Crystal, System, Functional, Remark, "Initial-state energy on the reaction path, measured from the bare neutral site and isolated HCl [eV]", "E_TS − E(site⁰) − E(HCl, gas) [eV]", Energy of the reaction-path end point relative to the neutral site and HCl at infinite separation [eV]
ordinary near-interfacial Si-Si bond in atomistic model 2 of SiO2 on a Si(001) substrate, "1.9 Å into the Si from interface 1, total charge 0, reaction: Si-Si + HCl → Si-Cl + H-Si", RPBE, one path at one site in one model; not checked against measurements, 1.49, 2.24, 0.98